Simulation summary

| compound | system | theory | result |
|---|---|---|---|
| pristine (10$\bar{1}$0) facet of AlN | recoil ejection of N from the surface, outward normal impulse on the nitrogen atom, bound to the surface via 4 aluminum neighbors and recessed 0.84 Å from the highest atom, recoil energy 12.51 eV, one trajectory in a 0.93 nm² cell at 0 K | r²SCAN molecular dynamics | perpendicular kinetic energy E$_⊥$ of N at 4.18 fs 11.26 eV; perpendicular kinetic energy E$_⊥$ of N at 8.67 fs 9.40 eV; perpendicular kinetic energy E$_⊥$ of N at 12.77 fs 7.39 eV; perpendicular kinetic energy E$_⊥$ of N at 18.54 fs 5.28 eV; perpendicular kinetic energy E$_⊥$ of N at 25.34 fs 3.61 eV; perpendicular kinetic energy E$_⊥$ of N at 32.28 fs 2.31 eV |
| pristine (100) facet of TiN | recoil ejection of N from the surface, individual trajectory of nitrogen recoiling perpendicularly outward from the very top of the slab, initial kinetic energy 9.635 eV, 5 N–Ti bonds to the surface, 0 K, 0.71 nm² cell | r²SCAN molecular dynamics | perpendicular kinetic energy E$_⊥$ of N at 4.76 fs 8.65 eV; perpendicular kinetic energy E$_⊥$ of N at 9.96 fs 6.63 eV; perpendicular kinetic energy E$_⊥$ of N at 14.99 fs 4.63 eV; perpendicular kinetic energy E$_⊥$ of N at 22.7 fs 2.44 eV; perpendicular kinetic energy E$_⊥$ of N at 33.5 fs 1.22 eV; perpendicular kinetic energy E$_⊥$ of N at 45.77 fs 0.75 eV |